Simulation summary

Task: estimate the LAK + Boltzmann transport with a constant mean free path result for PtBi2 in Pbca (r2SCAN structure, axes a < b < c) (remark: the same calculation in r2SCAN missed its lab check; without dispersion, so weakly bound layers or chains may lie too far apart).
Answer: single-band carrier concentration at 295 K from the absolute value of the mean RH 0.669 ×10²² cm⁻³ and Hall mobility per nanometre of carrier mean free path (T = 295 K) 2.11 cm2/V·s

Q: What does DFT (PBEsol) give for AlN in P63mc (wurtzite structure, in shear on (10-10) along [0001], other stresses relaxed)?
A: The τ_true(γ = 21%) is 21.4 GPa and the τ_true(γ = 24.5%) is 23.9 GPa.

Q: What does HSE06 on r2SCAN geometries give for a Zn atom (bonded to 4 O; 2.41 Å from the defect) at an O vacancy holding two H (charge +2; as one H on metal and a hydroxyl; the missing O was bonded to 3 Ga; nearest metals Ga at 1.6 Å, Ga at 2.1 Å, Ga at 2.7 Å, Ga at 2.9 Å and In at 3.4 Å) in amorphous InGaZnO4 (cooled at 3 K/ps) (remark: such values missed their lab check; a learned potential made the glass; includes a lasting rearrangement of the glass)?
A: The ⁶⁷Zn quadrupolar coupling constant C_Q is 20.6 MHz.

Task: estimate the r2SCAN+rVV10 result for polar orthorhombic (Pca21) HfO2 with Si on 3.12% of the cation sites and uncompensated vacancies on 1.56% of the O sites (stress-free, one quasi-random Hf31SiO63 cell) (remark: not checked against measurements).
Answer: unit-cell dimension a 5.233 angstrom, unit-cell edge b 5.000 angstrom and unit-cell parameter c 5.015 angstrom

Task: estimate the r2SCAN on r2SCAN+rVV10 geometries result for one H2O molecule in Si28B6P4O75 glass (a borophosphosilicate with Si, B and P in the atomic proportions 14:3:2) (at the minimum-energy site of one simulation cell, centre 2.32 Å from the closest atom of the guest-free glass, closest contact H···O = 1.54 Å) (remark: not checked against measurements; the glass is a bond-switching model).
Answer: E_sol (vs. free gas, < 0 if bound) -0.78 eV

Task: estimate the ωB97X-D3(BJ) result for the exchange reaction Si(CH3)4(g) + BH3(g) → SiH(CH3)3(g) + BH2CH3(g).
Answer: d(Si–H) of the new bond in the first product 1.49 angstrom, first-product Mayer bond order for the newly created Si–H bond 0.94, q_Si (Hirshfeld, product 1) 0.36 e, distance between the newly bonded B and C atoms in the second product 1.56 angstrom, BO_Mayer(B–C) of the new bond in product 2 1.16 and B Hirshfeld charge (product 2) 0.18 e

Q: What does r2SCAN+rVV10 give for a metal-ferroelectric-metal stack of (001)-oriented P4mm BaTiO3 and V(001) electrodes at zero bias (16 cation planes thick, ending in TiO2 below and BaO above, bcc V strained to fit the film, abrupt single-domain model, polarized away from the top interface, at the interface that the polarization points toward) (remark: not checked against measurements; the electrode is strained by up to 5.9%)?
A: The density of atomic contacts across the interface between film-side Ba and electrode-side V is 25.4 per nm², the shortest Ba(film)–V(electrode) distance is 4.40 angstrom and the average contact length d_avg from barium in the film to vanadium in the electrode is 4.40 angstrom.

Task: estimate the B2GP-PLYP-D3(BJ)//ωB97X-D3(BJ) result for dissociative ionization of gaseous RuCl3(NH2) to RuCl3⁺ + NH2 + 2e⁻ by electron impact (remark: not checked against measurements).
Answer: Eth (thermochemical, 0 K) 11.98 eV